Simulation summary

ScPt3B in Cmm2, no. 35 by linear response in LDA -> max. Stoner factor 0.26